| Crystal | System | Theory | Closest bonding distance of adsorbate Mo to surface Rh [angstrom] | Closest bonding distance of adsorbate F to surface Rh [angstrom] | Largest Δd(Mo-F) on adsorption [angstrom] |
|---|---|---|---|---|---|
| MoF6 on clean Rh(111) | molecularly adsorbed at 1.01 per nm² | r²SCAN+rVV10 | 2.28 | 2.05 | 0.269 |